First-principles data

## Ba3InRh2O9 (space group P6_3/mmc, hexagonal)
r²SCAN results
electron effective mass m*: 5.10 m_e

## C8H18BrNO2SZn (space group P-1, triclinic)
r²SCAN+rVV10 results
electron effective mass m*: 2.10 m_e

## Na4TbY3Te8 (space group R-3m, rhombohedral)
r²SCAN+rVV10 results
electron effective mass m*: 0.47 m_e

## Cs2NpI5Br (space group I4mm, tetragonal)
r²SCAN+rVV10 results
electron effective mass m*: 7.90 m_e

## UC10O2N2H10Cl4 (space group P-1, triclinic)
r²SCAN+rVV10 results
electron effective mass m*: 7.20 m_e

## Rb2GdYSe4 (space group P-3m1, trigonal)
r²SCAN+rVV10 results
electron effective mass m*: 0.66 m_e

## K2Ca2Si2O7 (space group P-31m, trigonal)
r²SCAN results
electron effective mass m*: 0.45 m_e

## Ag2CO3 (space group C2/c, monoclinic)
r²SCAN+rVV10 results
electron effective mass m*: 0.64 m_e

## MnCr2TeO8 (space group Cmmm, orthorhombic)
r²SCAN+U results
electron effective mass m*: 1.00 m_e

## AuScSnSeS2 (space group Cmcm, orthorhombic)
r²SCAN results
electron effective mass m*: 0.37 m_e

## Dion–Jacobson RbPrNb2O7 (space group Imma, orthorhombic)
r²SCAN results
electron effective mass m*: 0.63 m_e

## C17H15N3O4S (space group P-1, triclinic)
r²SCAN+rVV10 results
electron effective mass m*: 9.30 m_e

## AuAlTe2 (space group Pccm, orthorhombic)
r²SCAN+rVV10 results
electron effective mass m*: 0.34 m_e

## TlFeNpO6 (space group P-31c)
r²SCAN results
electron effective mass m*: 1.40 m_e

## ordered Cd0.5Zn0.5F2 (space group I4_1/a, tetragonal)
r²SCAN results
electron effective mass m*: 0.43 m_e

## MgInGaTe4 (space group I-4, tetragonal)
r²SCAN+rVV10 results
electron effective mass m*: 0.53 m_e

## BaCO3 (space group C2/m, monoclinic)
r²SCAN results
electron effective mass m*: 0.86 m_e

## Rb2Ba(SeO3)2 (space group R-3m, rhombohedral)
r²SCAN+rVV10 results
electron effective mass m*: 1.90 m_e

## Cs2RbYF6 (space group P-1, triclinic)
r²SCAN results
electron effective mass m*: 0.49 m_e

## Ca3TeSe2 (space group P-3m1)
r²SCAN+rVV10 results
electron effective mass m*: 0.39 m_e

## Ag3GeF9 (space group C2/c, monoclinic)
r²SCAN results
electron effective mass m*: 7.40 m_e

## V3SBr7 (space group Cm, monoclinic)
r²SCAN+U+rVV10 results
electron effective mass m*: 10.00 m_e

## CsBiTeO6 (space group P312)
r²SCAN results
electron effective mass m*: 0.62 m_e

## AgVF6 (space group P4_2/mcm, tetragonal)
r²SCAN results
electron effective mass m*: 24.00 m_e